Computed values

Compound; Space group; Method; Static dielectric constant κ
CaSr5O6; C2/m, #12; PBEsol; 20.7